Calculated properties

Br-terminated Si(100)-(2×1) (one Br per dimer atom), one impact of a neutral 25 eV Br atom, incident along the normal, aimed at a point 0.1 Å from the highest Si atom, on a line that passes 0.77 Å from Br 2.1 Å above the top and 0.10 Å from Si at the top, slab at 0 K; r2SCAN molecular dynamics (remark: one trajectory, not a mean); max. Br depth relative to the highest host atom (positive below, negative above) -1.05 angstrom; projectile–Br distance of closest approach 1.67 angstrom; projectile–Si distance of closest approach 1.99 angstrom; max. recoil KE of any Si slab atom 1.49 eV; max. recoil KE of any Br slab atom 15.98 eV
Mn_3 adsorbed on TMS-functionalized α-cristobalite SiO₂(101) (2.4 O-TMS and 2.4 OH groups per nm²), unreacted with the surface; rev-vdW-DF2 (remark: the same calculation in r2SCAN+rVV10 missed its lab check; may include a change of the surface itself; an atom lies within the surface; rests on an intact structure that is metastable against reacting with the surface; its magnetic state differs between methods; the flat form isn't level); E(heaped or upright) − E(flat-lying) -0.62 eV
W on Si's site near the interface of SiO2 on Si(001) (model 3), 1.4 Å into the amorphous SiO2 from interface 2, at a site bonded to 4 O; HSE06 (remark: one site in one model); total spin magnetic moment (q = -1) 1 μB; shortest interatomic distance from the W atom to a bonded neighbour, O, charge state -1 1.706 angstrom; IAO charge on the tungsten atom (q = -1) 1.48 e; largest local magnetic moment by Hirshfeld analysis, on W, charge state -1 0.74 μB
amorphous In-Ga-Zn oxide (In:Ga:Zn = 2:1:3), Zn atom (neighbours O at 1.98, 2.00, 2.17 and 2.18 Å; H at 1.67 Å; nearest metal Zn at 2.64 Å; 1.67 Å from the defect) at an O vacancy with one H 2.6 Å away (charge -1; as H on metal; the missing O was bonded to 3 In and 1 Zn; the metals nearest to the vacant site are In at 1.8 Å, Zn at 2.3 Å, In at 2.3 Å, In at 2.6 Å and Zn at 2.8 Å); LAK on r2SCAN geometries (remark: such values missed their lab check; a learned potential made the glass; it may ionize in a larger cell; metals trap two of the electrons, and in HSE06 such forms are almost never as stable as charge +1); ⁶⁷Zn quadrupolar coupling constant C_Q 12.0 MHz; electric field gradient asymmetry parameter 0.23
monoclinic HfO2 (P21/c), Mg on Hf's site next to Ti on Hf's site, charge -1, spin 1/2, about C1 symmetry, nucleus: O with 3 Hf at 2.05 to 2.19 Å, 2.61 Å from the atom with the most spin; DD-PBE0 on HSE06 geometries (remark: this charge is never the stable one); isotropic hyperfine parameter a for ¹⁷O -15.4 MHz; ¹⁷O anisotropic HFCC A_aniso (A∥ = A_iso + 2A_aniso) -12.4 MHz; net spin within the atom's Voronoi cell 0.071 electrons
ordered Mg₀.₅Zn₀.₅O (Pmc2₁, no. 26), Si-on-O substitution, an ordered alloy, on the 2a site with 2 Mg + 2 Zn neighbours at a mean 1.98 Å, in the growth that favours it most, with chemical potentials relative to the elements of -3.1 eV for Si and -3.28 eV for O; r2SCAN with HSE06 band edges (remark: an unsure finite-size correction; the host itself is unstable; the chemical potentials are unsure; not checked against measurements); formation energy in the +6 charge state with the Fermi level at the valence band maximum -6.79 eV
GaF₃(01-12), fivefold site, reaction Ga(N2H4)* + 3 F* → Ga vacancy + GaF3(N2H4)(g) at a top Ga atom (originally bonded to 5 F), 2.01 nm² cell; rev-vdW-DF2//r2SCAN+rVV10 (remark: not checked against measurements); etch product desorption energy 4.53 eV
pristine (110) face of RuAl, ordered monolayer of the phosphonic acid C11H26NO3P (R-PO(OH)2 → RPO3H* + ½ H2, R = 11-aminoundecyl), 3.99 molecules per nm², 1 per cell; optB88-vdW on rev-vdW-DF2 geometries (remark: not checked against measurements; r2SCAN+rVV10's magnetism here may be an artefact; noisy by about 0.05 eV); bare-surface work function Φ_0 4.91 eV
TiC(100)-supported Re_2 cluster (bare support), lowest form found, unreacted with the surface; r2SCAN+rVV10 (remark: this method missed its lab check); E_b = [n E_adatom/slab − E_cluster/slab − (n − 1) E_slab]/n 0.32 eV; energy cost of splitting off one atom as an isolated adatom 0.63 eV; energy per atom relative to the bulk metal 3.01 eV; mean adsorption energy per atom relative to free atoms (positive = exothermic) 4.95 eV
clean Ge(001) 2×1, reaction NH3(g) → NH2* + H* (dissociative adsorption; NH2 goes to the Ge atom and H to the Sn atom) at the two atoms of one dimer (bare Ge and bare Sn), 2.56 nm² cell; r2SCAN+rVV10; product-state bond length of the newly formed N–Ge bond 1.85 angstrom; product-state bond length of the newly formed H–Sn bond 1.72 angstrom
Si–N bond scission in SiF₃-NHBH₂, a molecular model of SiBN, via acidic hydrolysis with H₃O⁺ in water, 3 further explicit waters, etchant at 1 mol/L, associative path; DLPNO-CCSD(T)/CBS//B3LYP-D4 plus ωB97M-V/SMD solvation (remark: this method missed its lab check; probably too high, as the hydronium must stay beside the bond; ωB97M-V's Si-N barriers are far below those from measured etch rates); overall free-energy barrier ΔG‡ (25 °C, largest climb from the reactants or any earlier minimum) 96.8 kJ/mol; log10 of the reaction rate per bond in 1/s from the Eyring equation at 25 °C with 1 M etchant -4.2
bare W(110), surface W atom (bonded to 10 W, and to C of the adsorbate; level with the adsorbate-free surface's top heavy atom) beside reacted COS (split into CO (on W) and S (on W)), coverage 0.88 per nm²; r2SCAN on r2SCAN+rVV10 geometries (remark: other products may be lower); W Bader charge (ground state) 0.34 e; Bader charge of W with the core hole (hole charge included) -0.25 e